DFT results

1. BiAsO<sub>3</sub> (space group P2<sub>1</sub>/m): r2SCAN+D4 ρ<sub>calc</sub> 7.82 g/cm^3
2. Cd2GaAlSb2Te2 (space group Pm): r2SCAN+rVV10 ρ<sub>calc</sub> 5.42 g/cm^3, energy above the lowest-energy combination of other phases 19 meV per atom, E<sub>coh</sub> 2.85 eV/atom
3. MgHfH<sub>4</sub> (space group R-3m): r2SCAN ρ<sub>calc</sub> 5.90 g/cm^3, energy above the lowest-energy combination of other phases 33 meV per atom, E<sub>coh</sub> 3.31 eV/atom, electronic density of states at the Fermi level N(E<sub>F</sub>) 0.08 per eV per atom
4. ReTcAlB<sub>2</sub> (space group Cmcm): r2SCAN ρ<sub>calc</sub> 10.51 g/cm^3, energy above the lowest-energy combination of other phases 82 meV per atom, E<sub>coh</sub> 6.34 eV/atom, electronic density of states at the Fermi level N(E<sub>F</sub>) 0.31 per eV per atom
5. C40 VSi<sub>2</sub>: r2SCAN ρ<sub>calc</sub> 4.75 g/cm^3, energy above the lowest-energy combination of other phases -115 meV per atom, E<sub>coh</sub> 5.13 eV/atom, electronic density of states at the Fermi level N(E<sub>F</sub>) 0.52 per eV per atom [lab value: density 4.71 g/cm³ (C40, calculated from X-ray cell)]
6. CaHo<sub>6</sub>FeNi<sub>8</sub>Sb<sub>8</sub> (space group F-43m): r2SCAN ρ<sub>calc</sub> 8.55 g/cm^3, energy above the lowest-energy combination of other phases 61 meV per atom, electronic density of states at the Fermi level N(E<sub>F</sub>) 0.19 per eV per atom
7. ZrTa<sub>2</sub>Nb<sub>5</sub> (space group I4/mmm): PBEsol ρ<sub>calc</sub> 10.59 g/cm^3, energy above the lowest-energy combination of other phases 51 meV per atom, electronic density of states at the Fermi level N(E<sub>F</sub>) 1.53 per eV per atom
8. IrSn<sub>2</sub> (space group Fm-3m): r2SCAN ρ<sub>calc</sub> 11.06 g/cm^3, energy above the lowest-energy combination of other phases -45 meV per atom, E<sub>coh</sub> 4.85 eV/atom, electronic density of states at the Fermi level N(E<sub>F</sub>) 0.40 per eV per atom
9. Ni<sub>2</sub>ZnAl (space group Fm-3m): r2SCAN ρ<sub>calc</sub> 7.48 g/cm^3, energy above the lowest-energy combination of other phases 7 meV per atom, E<sub>coh</sub> 4.04 eV/atom, electronic density of states at the Fermi level N(E<sub>F</sub>) 0.50 per eV per atom
10. SrCu<sub>9</sub>Ge<sub>4</sub> (space group I4/mcm): r2SCAN ρ<sub>calc</sub> 7.87 g/cm^3, energy above the lowest-energy combination of other phases -24 meV per atom, E<sub>coh</sub> 3.91 eV/atom, electronic density of states at the Fermi level N(E<sub>F</sub>) 0.18 per eV per atom
11. CuHg<sub>2</sub>AlS<sub>4</sub> (space group I-4): r2SCAN ρ<sub>calc</sub> 5.90 g/cm^3, energy above the lowest-energy combination of other phases 16 meV per atom, E<sub>coh</sub> 3.12 eV/atom
12. beta-WB (space group Cmcm): r2SCAN ρ<sub>calc</sub> 15.62 g/cm^3, energy above the lowest-energy combination of other phases 15 meV per atom, E<sub>coh</sub> 7.44 eV/atom, electronic density of states at the Fermi level N(E<sub>F</sub>) 0.38 per eV per atom [lab value: density 16 g/cm³ (β); WB (tetragonal, I41/amd): cohesive energy 7.73 eV per atom (atomization energy from thermochemical data at 298 K)]
13. CoFeO<sub>3</sub> (space group Pnma): r2SCAN+U ρ<sub>calc</sub> 6.07 g/cm^3, energy above the lowest-energy combination of other phases 101 meV per atom
14. PbThTeO<sub>6</sub> (space group P2<sub>1</sub>2<sub>1</sub>2<sub>1</sub>): r2SCAN ρ<sub>calc</sub> 8.16 g/cm^3, energy above the lowest-energy combination of other phases 43 meV per atom, E<sub>coh</sub> 5.27 eV/atom
15. CaSnO3 (space group R-3): r2SCAN ρ<sub>calc</sub> 5.14 g/cm^3, E<sub>coh</sub> 5.26 eV/atom [lab value: CaSnO3 (perovskite type, Pnma): density 5.572 g/cm³ (X-ray cell volume)]
16. AlSi<sub>8</sub>As (space group R3m): r2SCAN ρ<sub>calc</sub> 2.61 g/cm^3, energy above the lowest-energy combination of other phases 46 meV per atom, E<sub>coh</sub> 4.46 eV/atom